{"compound": "HfNb6Mo2", "system": "(001) film, about 9 Å thick (on the ordered crystal's own axes), with Ti for the outermost Nb", "method": "LDA", "electron work function [eV]": 2.98}
{"compound": "SnAg3", "space_group": "#44", "system": "(100) slab, 9.4-Å-thick slab", "method": "LDA", "remark": "doubtful", "DOS within ~0.2 eV of EF [states/eV per atom]": 0.464}
{"compound": "Al3Ni2Rh", "space_group": "#123", "method": "TASK", "DOS within ~0.4 eV of EF [states/eV per atom]": 0.373}
{"compound": "ZnMg2BN3", "space_group": "#194", "system": "Li on the Zn site, 1/6 substitution", "method": "PBEsol", "ΔE_sub [eV]": 0.35}
{"compound": "CrAgTeF2", "space_group": "#10", "system": "S on the F site, 1/12 substitution", "method": "r2SCAN", "DOS within ~0.4 eV of EF [states/eV per atom]": 0.213, "spin polarization near EF [%]": 43.44, "cell spin magnetic moment [Bohr magnetons]": 19.66, "maximum local spin moment [Bohr magnetons]": 2.904}
{"compound": "InAuSc", "space_group": "#194", "system": "(10-10) slab, 12.4-Å-thick slab", "method": "HSE06", "remark": "doubtful: it includes the strain energy of another functional's geometry", "γ_surf [J/m²]": 1.32}
{"compound": "Pd3Bi2S2", "space_group": "I213", "system": "neutral Bi vacancy, 28-atom cell", "method": "r2SCAN", "avg. 1NN radial relaxation around the defect (+ outward, − inward) [angstrom]": 0.267, "largest displacement of a host atom [angstrom]": 0.270}
{"compound": "AlCu2IrSc4", "space_group": "#166", "system": "Pd on the Cu site, 1/8 substitution", "method": "PBEsol", "DOS within ~0.4 eV of EF [states/eV per atom]": 0.620}
{"compound": "Al2CuRu3", "space_group": "#164", "system": "(11-20) slab, 4.2-Å-thick slab", "method": "HISS", "calculated Eg [eV]": 0.00}
{"compound": "Rh2SrSiGe", "space_group": "#129", "system": "(110) slab, 8.5-Å-thick slab", "method": "r2SCAN", "electron work function [eV]": 3.66}
{"compound": "α-PbO2", "system": "(010) slab, 11.9-Å-thick slab", "method": "r2SCAN", "γ_surf [J/m²]": 1.06}
{"compound": "Sr5Ga2", "space_group": "C2/c", "system": "(001) surface, 8.1 Å film", "method": "PBEsol", "electron work function [eV]": 2.77}
{"compound": "Mo3S5Te", "system": "neutral Mo vacancy (next to 5 S and 1 Te) in a sheet, 27-atom cell", "method": "PBEsol", "remark": "doubtful: the moment doesn't fit the electron count, so bands are partly filled on this k-mesh", "calculated largest energy gap near the Fermi level [eV]": 0.464, "calculated electronic gap between occupied and empty levels [eV]": 0.000}
{"compound": "GeSb2Te4", "space_group": "#55", "system": "2D sheet, 2-layer slab", "method": "HSE06", "calculated Eg (direct) [eV]": 1.211}
{"compound": "InPd4PtGe", "space_group": "#123", "system": "neutral In-on-Pd antisite, 28 atoms/cell", "method": "HSE06", "DOS within ~0.4 eV of EF [states/eV per atom]": 0.158}
{"compound": "InNa5S4", "space_group": "#11", "system": "(001) slab, 15.6-Å-thick slab", "method": "HISS", "remark": "doubtful: it includes the strain energy of another functional's geometry", "γ_surf [J/m²]": 0.31}